Calculated properties

With DFT-r2SCAN, we obtain for In on the Ga site in Al1 Ba1 Ga1 in P4/nmm (1/8 substitution) a substitution energy of 0.16 eV. With SCAN, we obtain for Ru on the Si site in CaF2-type NiSi₂ (1/16 substitution) (remark: doubtful: it includes the strain energy of another functional's geometry) a substitution energy of 0.44 eV. Calculations on Pd on the Ni site in Au1 Hf1 Ni4 in F4̄3m (1/16 substitution) with DFT-PBEsol yield a substitution energy of 0.14 eV. Calculations on Ga substituting for B (4-fold site) in KB3H8 in P21/m (1 in 12) with DFT-HSE06 yield a substitution energy of 0.96 eV. Calculations on Hg on the Sc site (site 1 of 4) in Hf1 O10 Sc4 Ti1 in Cm (1/12 substitution) with PET-OMat-S (machine-learned potential) yield a substitution energy of 9.42 eV. Calculations on Zn substituting for Al in Fe7Al in I4/mmm (1 in 4) with DFT-r2SCAN yield a substitution energy of 0.89 eV. Calculations on I substituting for Se (next to 3 Hf) in Hf3TiSe6Te2 in P2/m (1 in 24) with rev-vdW-DF2 (remark: doubtful: it includes the strain energy of another functional's geometry) yield a substitution energy of 0.19 eV. With DFT-PBEsol, we obtain for Cl on the N site (site 3 of 3) in C1 N1 Nb1 Ta1 in P3m1 (1/12 substitution) a substitution energy of 4.86 eV. With optPBE-vdW, we obtain for Zn on the Al site in Al2 Ga1 Hf1 in I4/mmm (1/18 substitution) (remark: doubtful: it includes the strain energy of another functional's geometry) a substitution energy of 0.52 eV. Calculations on Bi on the Nb site in Cl6 Nb1 Rb2 in Fm3̄m (1/4 substitution) with vdW-DF3-opt1 yield a substitution energy of 1.37 eV. Calculations on Sn substituting for Si in Mg2YSi2 in P2/m (1 in 12) with mBEEF (remark: doubtful: it includes the strain energy of another functional's geometry) yield a substitution energy of 0.50 eV. Calculations on Bi on the Te site (next to 3 As) in As2 Sn2 Te5 in P3̄m1 (1/20 substitution) with r2SCAN+rVV10 (remark: doubtful) yield a substitution energy of -0.18 eV. With r2SCAN+rVV10, we obtain for Zn on the Ta site in D022 TaAl₃ in I4/mmm (1/9 substitution) a substitution energy of 2.49 eV. With DFT-PBEsol, we obtain for vanadium on the Ti site in Cr2 Ti1 in Fd3̄m (1/8 substitution) a substitution energy of 0.37 eV. Calculations on As on the Cu site in velikite (Cu₂HgSnS₄) (1/8 substitution) with DFT (LDA) (remark: doubtful: it includes the strain energy of another functional's geometry) yield a substitution energy of 2.57 eV. With DFT-r2SCAN, we obtain for I on the Se site (site 1 of 3) in Hg5 S3 Se3 Zn1 in P3m1 (1/9 substitution) (remark: doubtful) a substitution energy of 0.16 eV.